Simulation summary

crystal & case & functional & remark & core-level Hf 4f binding-energy shift (relative to the mean line inside the monoclinic HfO2 without the defect) [eV] \\
\hline
monoclinic HfO2(001) slab supported on non-crystalline SiO2 & Hf atom (bonded to 5 O at 1.93 to 2.28 Å; 2.0 Å from the defect's centre; 1.2 Å into the monoclinic HfO2 from the interface) at an O vacancy (charge 0; 2.5 Å into the monoclinic HfO2 from the interface) in a stack & r2SCAN ΔSCF on HSE06 geometries & atoms' shifts narrowly missed their lab check; one small model of the interface; the frozen core made Hf's shifts 21% too large in test molecules & -0.76 \\